DFT results

According to r2SCANh, Zn16Ti7SiO32 (C2) has a formation energy per atom of -2.37 eV/atom.

At the phonons at Γ and the response to a field (r2SCAN+rVV10) level, α-GeSe (Pnma) (temperature: 300, carriers: holes, doping: 19) shows a static permittivity entered in the AMSET transport calculation of 19.1 and an effective polar phonon frequency in energy units of 26 meV.

At the DFT (r2SCAN) level, Mg2ZnS3 (#9) shows a calculated density of 2.70 g/cm^3, a formation energy ΔEcp relative to the most competing phases of 29 meV/atom and an atomisation energy per atom of 3.70 eV/atom.

According to r2SCAN (on a learned potential's structures, which DFT didn't relax again where its forces were small, with any size correction from that potential's own relaxations), HfSi2O6 (#15) (ion: Cu, by: interstitial, directions: 1) has an Em (Cu_i, lowest-barrier path) of 0.44 eV.

At the r2SCAN+rVV10 level, In2GeSe4 (#23) shows a formation energy per atom of -0.44 eV/atom.

According to r2SCAN+U, NaCr3O8 (#12) has a shear elastic modulus of 31 GPa and a tensile modulus of 75 GPa.

According to r2SCANh, Ba8Sr8Ti15GeO48 (#107) has a V/N of 12.3 A^3/atom.

According to DFT (r2SCAN), MnMoN2 (001) (#57) has an E_surf of 1.78 J/m2.

At the DFT (r2SCAN) level, Er2OsAl4Si2 (I4/mmm) shows a formation energy per atom of -0.64 eV/atom.

At the hybrid DFT (HSE06) level, CuMgInTe3 (#20) shows a V/N of 31.6 A^3/atom.

According to DFT (r2SCAN), Mn6Co5Ge (132) (#65) has an electron work function of 4.36 eV.

At the DFT (r2SCAN) level, LaNd3Ga4O12 (#6) shows a calculated density of 7.44 g/cm^3 and a formation energy ΔEcp relative to the most competing phases of 2 meV/atom.

According to r2SCAN+rVV10, CaLa5Se8 (#82) has a shear elastic modulus of 32 GPa and a tensile modulus of 83 GPa.

According to DFT (r2SCAN), NaSr3TaO6 (#167) has a bulk modulus of 102 GPa.

According to DFT (r2SCAN), the (103) surface of BaNi2Al5 (Immm) (no spin) has an electron work function of 3.45 eV.

At the DFT (r2SCAN) level, Ba3SrNb2O9 (#176) shows a calculated density of 5.56 g/cm^3, a formation energy ΔEcp relative to the most competing phases of -28 meV/atom and an atomisation energy per atom of 6.27 eV/atom.

At the DFT (r2SCAN) level, the (20-3) surface of Hf3TiV8 (Cm) shows an E_surf of 2.11 J/m2.

According to hybrid DFT (HSE06), AgZn15O12S4 (#8) has a calculated band gap of 0.79 eV.

According to DFT (r2SCAN), Ba3Mn2IrO9 (20-25) (#166) has an E_surf of 0.95 J/m2.

At the r2SCAN+U level, LiNiTe2O8 (P-1) (remark: the magnetic order is undecided) shows a largest atomic magnetic moment of 1.06 μB, a magnetization of 0.09 T and an energy change from FM to the most stable non-FM ordering of 0.0 meV per magnetic atom.

At the DFT (r2SCAN) level, 4H-carborundum shows a formation energy per atom of -0.30 eV/atom. As measured, it has a formation enthalpy of -66.6 kJ/mol (4H).

According to hybrid DFT (HSE06), Mo15N16 (#8) has a calculated band gap of 0.00 eV.

According to DFT (r2SCAN), Sc6Te5S (#12) has a shear elastic modulus of 38 GPa and a tensile modulus of 95 GPa.

At the hybrid DFT (HSE06) level, CsY3Cu2Te6 (C2/m) shows a formation energy per atom of -1.31 eV/atom.

At the DFT (r2SCAN) level, the (103) surface of SrMg8Hg16Cd7S32 (I-42m) shows an E_surf of 0.45 J/m2.

According to DFT (r2SCAN), B19 TiPd (#51) (remark: the magnetic order is undecided) has a largest atomic magnetic moment of 0.70 μB, a magnetization of 0.00 T, a spin polarization ratio at the Fermi energy (absolute value) of 0.00 % and an energy change from FM to the most stable non-FM ordering of -2 meV per magnetic atom.

At the DFT (r2SCAN) level, ZnMnSi2O6 (010) (#15) shows an E_vac − E_VBM of 5.26 eV.

At the r2SCAN+rVV10 level, ordered Hg0.8Cd0.2S (#119) shows a shear elastic modulus of 14 GPa and a tensile modulus of 38 GPa.

At the r2SCAN+U level, Ba7Ti20IrO36 (#1) shows a calculated density of 5.58 g/cm^3 and a formation energy ΔEcp relative to the most competing phases of 173 meV/atom.

At the r2SCAN+U+rVV10 level, CoAs2O6 (#162) shows a formation energy per atom of -1.44 eV/atom.

According to r2SCAN+rVV10, TlAgPbAs2S5 (P-1) has a formation energy per atom of -0.35 eV/atom.

At the hybrid DFT (HSE06) level, calcium tellurate (#60) shows a calculated smallest direct gap of 4.36 eV and a calculated SOC-corrected band gap of 4.36 eV.